{"formula": "BaRu2O7", "sg": "C2, no. 5", "xc": "r2SCAN", "ρ_calc [g cm⁻³]": 5.57, "cohesive energy per atom [eV/atom]": 4.84}
{"formula": "CsKTa2S6", "sg": "P3m1, no. 156", "xc": "r2SCAN+rVV10", "ρ_calc [g cm⁻³]": 4.59, "cohesive energy per atom [eV/atom]": 4.99}